DFT results

| formula | case | functional | remark | result |
|---|---|---|---|---|
| FeB-type hafnium monosilicide | - | r2SCAN with spin–orbit coupling + Boltzmann transport | the same calculation in r2SCAN missed its lab check | phonon-limited resistivity at 373 K (along a) 31.7 μΩ cm; phonon-limited resistivity at 373 K (along b) 28.2 μΩ cm; phonon-limited resistivity at 373 K (along c) 36.8 μΩ cm; phonon-limited resistivity at 373 K (averaged over directions) 31.8 μΩ cm |
| otherwise hydrogen-terminated Si(110) surface | reaction F* + H* → HF(g) (recombinative desorption) at two bonded surface atoms (Si-F and Ge-H), 1.25 nm² cell | r2SCAN+rVV10 | - | F-H distance at the transition state (a bond that the reaction forms) 1.11 Å; Ge-H distance at the transition state (a bond that the reaction breaks) 1.97 Å; Si-F distance at the transition state (a bond that the reaction breaks) 1.91 Å; lower bound on the transition state's imaginary frequency 672 cm-1 |
| the Σ43 (335)[1-10] symmetric tilt grain boundary in fcc Ag | - | r2SCAN | not checked against measurements; a lower structure may exist; may depend on the cell's size | work of separation 1.66 J/m² |
| La-doped layered hexagonal GaN (8.33% of cation sites, layers held flat) | clamped to the wurtzite phase's (0001) plane at +3% biaxial strain, one quasi-random Ga44La4N48 cell | r2SCAN+rVV10 | - | mean Bader charge of Ga 1.67 e; mean Bader charge of La 1.84 e; mean Bader charge of N -1.69 e |
| initially bare Mo(110), after adsorbing 1.2 H per nm² | reaction 1/2 H2(g) → H(surface), 0.84 nm² cell | rev-vdW-DF2//r2SCAN+rVV10 | r2SCAN+rVV10 missed its lab check | mean reaction energy (from zero up to this coverage) -0.70 eV |
| third transition state in the aqueous oxidation of the Ge-Si bond of Ge(OSiH3)(SiH3)2-SiH3 (a cluster model of SiGe under its native oxide) by H2O2 | 3 further explicit waters, etchant at 1 mol/L, multistep oxidation; at this point: Ge-O forms, O-O breaks and 2 H transfers | ωB97M-V/SMD//B3LYP-D4 | - | Ge-Si Wiberg bond order (bond to the leaving group) 0.22; intrinsic atomic orbital charge on the central Ge 0.02 e; intrinsic atomic orbital charge on the leaving Si 0.91 e; Ge-O Wiberg bond order (forming bond) 0.06 |
| gas-phase reaction Fe(hfac)2 → Fe(hfac) + hfac | hfac: hexafluoroacetylacetonato | a collision-limit estimate on ωB97M-V//PBE0-D3(BJ) | not checked against measurements; a ground state's spin is unsure | log10 of an upper bound on the high-pressure rate constant in s⁻¹ (200 °C) -34.3; log10 of an upper bound on the high-pressure rate constant in s⁻¹ (300 °C) -24.5; log10 of an upper bound on the high-pressure rate constant in s⁻¹ (400 °C) -17.7 |
| amorphous InGaZnO4 generated with a cooling rate of 270 K/ps | O atom (bonded to 2 Ga and 1 Zn; 3.04 Å from the defect) at an O vacancy holding one H (charge -1; as H on metal; the missing O was bonded to 2 In and 2 Ga; nearest metals Ga at 1.8 Å, Ga at 2.3 Å, In at 2.5 Å, Zn at 3.4 Å and In at 3.5 Å) | HSE06 on r2SCAN geometries | such values missed their lab check; a learned potential made the glass; the structure isn't a minimum in HSE06; it may ionize in a larger cell; metals trap two of the electrons, and in HSE06 such forms are almost never as stable as charge +1; includes a lasting rearrangement of the glass | quadrupole coupling C_Q of ¹⁷O 5.15 MHz |
| individual Rh atom on an uncovered TiN(100) substrate | unreacted with the surface | PBEsol | the same calculation in r2SCAN+rVV10 missed its lab check | binding energy against the free atom (positive if bound) 4.53 eV |
| amorphous In-Ga-O with In:Ga = 1:1 | O atom (bonded to 3 In and 1 Ga; 3.54 Å from the defect) at interstitial H (charge -1; as H on metal; nearest metals Ga at 1.6 Å, Ga at 2.0 Å, Ga at 2.8 Å, In at 3.2 Å and In at 3.2 Å) | r2SCAN | not checked against measurements; a learned potential made the glass; usually not the lowest form at this charge; without the cell's charged background, about 0.2 eV higher per unit of positive charge; with the core hole its sign may differ | initial-state O 1s binding-energy shift (relative to its element's mean in the defect-free film) 0.15 eV; initial-state O 1s binding-energy shift (relative to the same atom without the defect) -0.01 eV |
| third transition state in the aqueous cleavage of the Si-Si bond of SiH2(OH)-Si(SiH3)2GeH3 (a cluster model of SiGe) by HF2⁻ | 3 further explicit waters, etchant at 1 mol/L, associative path; at this point: Si-Si breaks and H transfer | B3LYP-D4/C-PCM | - | Si-Si distance (bond to the leaving group) 2.988 Å; magnitude of the imaginary frequency 50 cm-1 |
| exit-channel complex of the gas-phase AlCl3 + Zn(C2H5)2 → Al(C2H5)Cl2 + Zn(C2H5)Cl ligand exchange | singlet | r2SCAN-D4//ωB97X-D3(BJ) | not checked against measurements | enthalpy at 298 K relative to the separated reactants -137.3 kJ/mol |
| a Si dangling bond (backed by two C and one N) near the interface of nitrided SiO2 on 4H-SiC(11-20) | 0.6 Å into the 4H-SiC from interface 2, total charge 0, reaction: Si• + H2O → Si-OH + H | r2SCAN + harmonic transition-state theory | one path at one site in one model; the bonds that change differ from those named; an end point may not be fully relaxed; the reactants have a lower arrangement; only H's modes are counted; no tunnelling; not checked against measurements | kinetic isotope effect on the forward rate, hydrogen over deuterium (at 125 °C) 4.9; kinetic isotope effect on the forward rate, hydrogen over deuterium (at 400 °C) 2.7 |
| NH2/NH-terminated β-Si3N4(0001) (6.0 and 6.0 nm⁻², respectively) | etch step (*N)2SiF2 + H(g) → (*N)SiF2• + *NH (H• breaking the Si-N back bond, from the N side; once the site has reacted with 1 HF; the site also has a dative bond to *NH2), 1.50 nm² cell | RPBE//r2SCAN+rVV10 | r2SCAN+rVV10 missed its lab check on barriers; semilocal DFT tends to lower or remove radicals' barriers | activation barrier (from the adsorbed state) 0.45 eV; transition-state energy (relative to the separated reactants) 0.67 eV; overall barrier (largest rise from any state to a later one) 0.67 eV |
| Ge(001)-2×1:H with one C substituent at the partner site of the first atom's dimer | reaction H* + H* → H2(g) (recombinative desorption) at neighbouring atoms of two dimers in one row (Ge-H and Ge-H), 2.56 nm² cell | RPBE//r2SCAN+rVV10 | not checked against measurements | reaction energy (to the separated products) 1.02 eV; reaction energy (to the adsorbed products, before desorption) 1.05 eV; desorption energy of the gaseous product -0.03 eV |
| aluminium arsenide | C-on-Al substitution (C(Al)), charge -1, no free-carrier scattering, 1e20 defects/cm³ | PBEsol (partly with r2SCAN force constants) + T-matrix and Boltzmann transport | the same calculation in r2SCAN missed its lab check on dopants that give free carriers; the defect's scattering is probably a little low; from a small supercell, whose images affect the defect strongly | mean phonon-defect scattering rate (0.5 THz) 0.044 ns⁻¹; mean phonon-defect scattering rate (1 THz) 0.80 ns⁻¹; mean phonon-defect scattering rate (1.5 THz) 5.2 ns⁻¹; mean phonon-defect scattering rate (2 THz) 24 ns⁻¹; mean phonon-defect scattering rate (3 THz) 36 ns⁻¹; mean phonon-defect scattering rate (4 THz) 26 ns⁻¹ |
| germanium | interstitial H atom complexed with an interstitial H atom (H(i)–H(i)), at the measured lattice, charge 0, Cs symmetry, local vibrational mode: the 4th highest of 4, mainly a rattling of the whole H2 molecule | r2SCAN | the cell may be too small | isotope shift of the harmonic wavenumber (D in place of H at both of the defect's H) -188.6 cm-1; harmonic H/D wavenumber ratio (D in place of H at both of the defect's H) 1.402 |
| *C2H6 → *C2H5 + *H over Pt(111) | - | rev-vdW-DF2 | this method missed its lab check | activation barrier from the adsorbed reactant 0.59 eV; energy of the transition state relative to the gas-phase reactant 0.30 eV |
| gaseous RuF2 | name: ruthenium difluoride | ωB97M-V without VV10//ωB97X-D3(BJ) | not checked against measurements | mean static electronic polarizability 4.79 Å³ |
| amorphous In-Ga-Zn-O (In:Ga:Zn = 2:3:1) | Ga atom (bonded to 5 O; 2.58 Å from the defect) at interstitial H (charge +1; as a hydroxyl; nearest metals Ga at 2.6 Å, Zn at 2.6 Å, Ga at 2.6 Å, Ga at 2.9 Å and Ga at 3.3 Å) | r2SCAN | not checked against measurements; a learned potential made the glass; without the cell's charged background, about 0.2 eV higher per unit of positive charge; with the core hole its sign may differ | initial-state Ga 1s binding-energy shift (relative to its element's mean in the defect-free film) 0.24 eV; initial-state Ga 1s binding-energy shift (relative to the same atom without the defect) 0.33 eV |
| α-quartz silicon dioxide | vacancy on the O sublattice (V(O)), net spin 0 μB at charge +2 and 1 μB at charge +1 | DD-r2SCAN | one charge is never the lowest (negative U); the carrier changes its orbital on the way; one vibration describes it poorly; such barriers missed their lab check, and real ones can be far lower | classical capture barrier from the configuration-coordinate curves (hole capture at charge +1) 1.16 eV; Marcus capture barrier (hole capture at charge +1) 0.44 eV |
| rock-salt MgO with 4 Be for Mg in 16 formula units | one quasi-random cell, (001) film at -2% biaxial strain, space group P1, pseudocubic axes a ≤ b | r2SCAN+rVV10 | this method missed its lab check; r2SCAN+rVV10 missed a lab check of how strain shifts anatase's soft mode | soft-mode frequency along a 410 cm-1; soft-mode frequency along b 410 cm-1; soft-mode frequency along c 259 cm-1; soft-mode share of the ionic permittivity along a 0.12; soft-mode share of the ionic permittivity along b 0.11; soft-mode share of the ionic permittivity along c 0.09 |
| Pt(cyclo[CCHCHCHCH])(CH3)3 adsorbed on Si-terminated PtSi(011) (axes b < a < c) | - | rev-vdW-DF2 | - | shortest bond from adsorbate Pt to surface Si 2.39 Å; shortest bond from adsorbate C to surface Si 1.81 Å; longest Pt-C bond length within the adsorbate 2.48 Å; longest C-C bond length within the adsorbate 1.46 Å |
| amorphous Ga-Zn oxide (Ga:Zn = 5:1) | Ga atom (bonded to 4 O; 2.34 Å from the defect) at interstitial H (charge +1; as a hydroxyl; nearest metals Ga at 2.3 Å, Ga at 2.4 Å, Zn at 2.4 Å, Ga at 2.7 Å and Ga at 2.8 Å) | LAK on r2SCAN geometries | such values missed their lab check; a learned potential made the glass | quadrupole coupling C_Q of ⁷¹Ga -13.5 MHz |